Q: What does PBEsol (partly with r2SCAN force constants) + T-matrix and Boltzmann transport give for antimony incorporated on the aluminum sublattice in α-Al$_2$O$_3$ (defects of charge +2 at 1×10²⁰ cm⁻³, no scattering by free electrons or holes, mean over crystal directions) (remark: the same calculation in r2SCAN missed its lab check on dopants that give free carriers)?
A: The lattice thermal conductivity at 300 K (with only the defect's mass change) is 28.0 W/(m K).

Q: What does PBEsol at r2SCAN's lattice give for the carbon interstitial in beta-Si$_3$N$_4$ (space group P6$_3$/m, no. 176) (Cs geometry, charge q = +4)?
A: The mean distance from C to 3 N neighbours (for the defect's C) is 1.365 Å.

Q: What does r2SCAN on r2SCAN+rVV10 geometries give for a free-standing (001) slab of polar orthorhombic (Pca21) HfO$_2$ with 6 cation layers (polar axis along c, 1×2 cell, OH⁻ added to the positive face and H⁺ to the negative face, 1 of each per 52 Å² cell) (remark: not checked against measurements; includes the effect of the field from its faces' net charge)?
A: The excess energy per surface area (mean of both faces, relative to the crystal and free H2O at 0 K) is 1.643 J/m² and the energy relative to the bulk monoclinic (P21/c) phase and free H2O at 0 K is 509.4 meV per cation.

Task: estimate the r2SCAN+rVV10//rev-vdW-DF2 result for adsorbed BHF on Pt(111) (remark: the same calculation in rev-vdW-DF2 missed its lab check).
Answer: formation energy (against BH3(g), HF(g) and H2(g)) -2.75 eV

Task: estimate the r²SCAN result for an O atom (bonded to 2 Ga and 1 Zn; 2.72 Å from the defect) at interstitial H (charge -1; as H on metal; nearest metals Zn at 1.6 Å, Zn at 2.0 Å, Zn at 2.6 Å, Ga at 3.1 Å and Ga at 3.2 Å) in amorphous InGaZnO$_4$ with a low mass density of 5.53 g cm⁻³ (remark: not checked against measurements; a learned potential made the glass; usually not the lowest form at this charge; without the cell's charged background, about 0.2 eV higher per unit of positive charge; with the core hole its sign may differ).
Answer: initial-state O 1s binding-energy shift (relative to its element's mean in the defect-free film) -0.51 eV and initial-state O 1s binding-energy shift (relative to the same atom without the defect) -0.02 eV

Q: What does r²SCAN give for cubic Mo (space group Im$\bar{3}$m, no. 229) (uniaxial tension along [100] superimposed on a constant hydrostatic pressure of 4 GPa, other stress components relaxed, stress and strain relative to the hydrostatic state)?
A: The transverse strain (perpendicular to the load and to [010], at 1% tensile strain) is -0.3 %, the transverse strain (perpendicular to the load and to [010], at 2.5% tensile strain) is -0.6 %, the transverse strain (perpendicular to the load and to [010], at 5% tensile strain) is -1.2 %, the transverse strain (perpendicular to the load and to [010], at 7.5% tensile strain) is -1.8 %, the transverse strain (perpendicular to the load and to [010], at 10% tensile strain) is -2.5 % and the transverse strain (perpendicular to the load and to [010], at 12.5% tensile strain) is -3.3 %.

Q: What does B2GP-PLYP-D3(BJ)//ωB97X-D3(BJ) give for the gas-phase ionizing electron–AlCl2(OCH2CF3) collision yielding Cl + AlCl(OCH2CF3)⁺ + 2e with the ion in a rearranged structure (remark: not checked against measurements)?
A: The thermochemical threshold energy at 0 K is 11.63 eV.

Q: What does transition-state theory on rev-vdW-DF2//r2SCAN+rVV10 give for HfCl4 adsorbed on a full inhibitor layer of butanal (bound by butanal → C4H7O* + ½ H2; 3.8 per nm²), less one molecule per cell, on bare (0001) face of ruthenium (1.57 nm² surface unit cell) (remark: not checked against measurements; the inhibitors move aside, over an unknown barrier; with estimated vibrations)?
A: The Arrhenius activation energy of molecular desorption (250 °C) is 2.05 eV, the log10 of the rate constant of molecular desorption in s⁻¹ (150 °C) is -6.8, the log10 of the rate constant of molecular desorption in s⁻¹ (250 °C) is -2.1 and the log10 of the rate constant of molecular desorption in s⁻¹ (350 °C) is 1.0.

Q: What does r2SCAN+rVV10 give for wurtzite AlN with Ca on 25% of the cation sites and Ge on 25% of the cation sites (stress-free, one quasi-random Al24Ca12Ge12N48 cell)?
A: The static permittivity perpendicular to c (at fixed strain) is 10.26 and the static permittivity along c (at fixed strain) is 11.33.

Q: What does r2SCAN+rVV10 give for the reaction [CH3O3S]* + Ru(tmm)(CO)3 → [CH3O3S]Ru(tmm)(CO)2* + CO (Ru(tmm)(CO)3 = tricarbonyl(trimethylenemethane)ruthenium) at a full inhibitor layer of methanesulfonic acid (bound by MeSO3H + OH* → CH3SO3* + H2O; 3.4 per nm²), less one molecule per cell, on a-SiO$_2$ with a surface OH coverage of 4.1 per nm² (1.45 nm² surface unit cell) (remark: an unconfirmed saddle; one patch of a glass that a learned potential made; the slab has a lower form)?
A: The Bader charge of the reacting O atom at the transition state is -1.38 e, the Bader charge of the reacting Ru atom at the transition state is 0.87 e and the Bader charge of the reacting C atom at the transition state is 1.19 e.

Q: What does RPBE//rev-vdW-DF2 give for adsorbed CH$_2$CHC on Rh(211) (remark: the same calculation in rev-vdW-DF2 missed its lab check)?
A: The formation energy (against CH4(g) and H2(g)) is 3.30 eV.

Task: estimate the ωB97X-D3(BJ) result for gaseous AlCl⁺ (doublet, cation of: aluminium monochloride).
Answer: Al-Cl distance 2.018 Å

Q: What does r2SCAN ΔSCF on r2SCAN+rVV10 geometries give for a Si atom (bonded to 2 Cl, and to 3 Cu of the surface) of intact adsorbed SiCl2 on adsorbate-free Cu (111) facet (1.14 nm⁻² coverage) (remark: its lab check passed, but had no case like this; at best metastable, as a reacted form is lower)?
A: The core-level Si 2p3/2 binding energy (from the Fermi level, calibrated to one measured line) is 100.38 eV.

Q: What does LAK on r2SCAN geometries give for an O atom (bonded to 3 Ga; 3.71 Å from the defect) at interstitial H (charge -1; as a hydroxyl; nearest metals Ga at 2.4 Å, Ga at 2.4 Å, Zn at 2.9 Å, Ga at 2.9 Å and Ga at 3.3 Å) in a-Ga-Zn-O (cation ratio Ga:Zn = 5:1) (remark: such values missed their lab check; a learned potential made the glass; metals trap two of the electrons, and in HSE06 such forms are almost never as stable as charge +1)?
A: The quadrupole coupling C_Q of ¹⁷O is 4.53 MHz.

Task: estimate the transition-state theory on r2SCAN+rVV10 result for one H2 molecule in amorphous GeS2 (at one cell's bottleneck, centred 2.71 Å from the nearest atom of the undisturbed glass, closest contact H to S 2.71 Å) (remark: not checked against measurements; a learned potential made the glass; uncertain by an order of magnitude or more; a real film may be far more permeable).
Answer: log10 of the permeability in mol/(m s Pa) (that cell's, dilute gas, 25 °C) -16.1, log10 of the permeability in mol/(m s Pa) (that cell's, dilute gas, 200 °C) -15.0 and log10 of the permeability in mol/(m s Pa) (that cell's, dilute gas, 400 °C) -14.3

Task: estimate the HSE06-D3(BJ)//r2SCAN+rVV10 result for the etch step (*C)2SiF2 + HF(g) + H2O(g) → (*C)SiF3 + *CH + H2O(g) (HF breaking the Si-C back bond, with H2O as the proton's relay; once the site has reacted with 1 HF) on 4H-SiC(0001) surface with each topmost Si atom terminated by one H atom (0.98 nm² supercell) (remark: r2SCAN+rVV10 missed its lab check on barriers; on the hexagonally stacked one of this polytype's two terraces; other bonds change too).
Answer: reverse barrier (from the adsorbed products) 2.79 eV

Q: What does HSE06 on r2SCAN+rVV10 geometries give for rock salt Al0.75Sc0.25N with Ga on 33.3% of the cation sites (stress-free, one quasi-random Al20Ga16Sc12N48 cell) (remark: this method missed its lab check)?
A: The calculated band gap (counting any defect levels) is 3.31 eV.

Task: estimate the HSE06 result for Si on Hf's site in HfSiO4 (space group I41/amd) (in its lowest form at each charge) (remark: not checked against measurements).
Answer: relaxation volume (charge -2, Fermi level at the valence band top) 10.6 Å³, relaxation volume (charge -2, Fermi level at the conduction band bottom) 2.7 Å³, slope of the formation energy with tensile biaxial strain in the (001) plane (charge -2, Fermi level at the valence band top) -182 meV/%, slope of the formation energy with tensile strain under uniaxial stress along [100] (charge -2, Fermi level at the valence band top, minimum over orientations) -92 meV/% and slope of the formation energy with tensile strain under uniaxial stress along [100] (charge -2, Fermi level at the valence band top, maximum over orientations) -81 meV/%

Task: estimate the detailed balance with unit sticking on r2SCAN+rVV10//rev-vdW-DF2 result for tmeda adsorbed on Ni/Si-terminated NiSi(111) (tmeda: tetramethylethylenediamine) (remark: the same calculation in rev-vdW-DF2 missed its lab check on binding energies).
Answer: log10 of the desorption rate constant in s⁻¹ (200 °C) -0.4, log10 of the desorption rate constant in s⁻¹ (300 °C) 2.9 and log10 of the desorption rate constant in s⁻¹ (400 °C) 5.3

Q: What does harmonic transition-state theory on optB88-vdW//rev-vdW-DF2 give for the transformation of surface-bound Mo(NH$_2$)F$_6$ into surface-bound Mo(HF)(NH)F$_5$ on the Mo/N-terminated (001) facet of β-phase Mo$_2$N (remark: the same calculation in rev-vdW-DF2 missed its lab check on barriers; a bond is so stretched that an adsorbate may be little more than its pieces; only an estimate, as no saddle converged)?
A: The log10 of the backward rate constant in s⁻¹ (300 °C) is 7.5.

Q: What does CCSD(T)//ωB97X-D3(BJ) give for gaseous NO2 (name: nitrogen dioxide) (remark: not checked against measurements; spin-contaminated)?
A: The vertical ionization energy is 11.29 eV.

Task: estimate the r2SCAN with HSE06 band edges result for Cu on Sc's site in cubic Sc2O3 (space group Ia-3) (on the 8a site with 6 O neighbours at a mean 2.12 Å) (remark: such peaks were too low in GaN; this method missed its lab check on levels).
Answer: emission peak if radiative (electron capture at charge 0) 2.46 eV

Q: What does r2SCAN+rVV10 give for nitrogen incorporated on the antimony sublattice in AlSb?
A: The distance from the N atom to its nearest neighbour, Al (charge -2) is 2.00 Å and the displacement of the N atom from the lattice site (charge -2) is 0.05 Å.

Task: estimate the HSE06 on r2SCAN+rVV10 geometries result for monoclinic (P21/c) HfO2 with Si on 3.12% of the cation sites (stress-free, one quasi-random Hf31SiO64 cell) (remark: not checked against measurements).
Answer: energy relative to the polar Pca21 phase -68.4 meV per formula unit